formula; space group; system; theory; remark; equilibrium activation energy Q for diffusion via Nb vacancies in the Nb-rich limit, measured from its lowest-energy site [eV]; activation energy for Nb-vacancy-mediated diffusion at equilibrium under N-rich conditions, referenced to the most stable site [eV]
Nb₂N; No. 162; aluminum impurity atoms dissolved, chemical potentials bounded by the elemental phases or spontaneous vacancy formation, competing compounds not considered; RPBE on r²SCAN geometries; the same calculation in r2SCAN missed its lab check; 5.49; 4.27
NbN; No. 187; ruthenium impurity atoms dissolved, chemical potentials bounded by the elemental phases or spontaneous vacancy formation, competing compounds not considered; RPBE on r²SCAN geometries; the same calculation in r2SCAN missed its lab check; 5.04; 3.13
Nb₄N₃; No. 139; aluminum impurity atoms dissolved, chemical potentials bounded by the elemental phases or spontaneous vacancy formation, competing compounds not considered; PBEsol on r²SCAN geometries; the same calculation in r2SCAN missed its lab check; 5.45; 3.42